Computed values

[MS2] N4Ta3W (space group P-6m2), neutral tantalum-site vacancy (site 1 of 2), 32-atom supercell, referenced to the pure elements (remark: doubtful: it includes the strain energy of another functional's geometry): formation energy = 1.71 eV
[PBE] CGeSi4 (space group P3m1): lowest zone-center optical phonon frequency (negative if imaginary) = 101.0 cm-1
[rev-vdW-DF2] SnPbO2 (space group P4/nmm), sheet, 4 layers: ionization energy = 4.94 eV
[PBEsol] L12 FeNi3, (111) surface plane, 8.1 Å thick film: WF = 5.16 eV
[PBEsol] AsCo2I (space group P-6m2): heat of formation = 0.09 eV atom⁻¹
[SevenNet-0 (machine-learned potential)] OSTi2 (space group Imm2), (010) surface plane, 12.2 Å thick film: surface energy = 0.59 J m-2
[PBE] AlGa3O6 (space group R3): highest zone-center phonon frequency of the computed cell = 654.1 cm-1, energy of mixing ΔE_mix (reference states: Al2O3 and Ga2O3, both in space group R-3) = 10.70 meV/atom
[BLYP] CdLi4P2 (space group R-3m), (11-20) surface plane, 4.4 Å thick film: electron affinity = 1.94 eV
[PET-MAD-S 1.6 (machine-learned potential)] Hf2ZrTiCu4Si8 (space group I4mm): VRH shear modulus G = 87.85 GPa, Young's modulus (Voigt–Reuss–Hill average) = 214.4 GPa, highest zone-center phonon frequency of the computed cell = 395.8 cm-1, energy of mixing ΔE_mix (reference states: HfZrCu2Si4 and HfTiCu2Si4, both in space group P4mm) = 10.67 meV/atom
[optB88-vdW] willemite-II N4Si3, neutral interstitial oxygen atom, 56-atom supercell, N-rich conditions (remark: doubtful: it includes the strain energy of another functional's geometry): formation energy = 1.93 eV
[PBE] Ga3AsSb2 (space group Imm2), (100) surface, 6.4 Å film: electron affinity = 4.54 eV
[LDA] AlAsInSb (space group P3m1), (11-20) surface plane, 8.7 Å thick film: ionization energy = 5.19 eV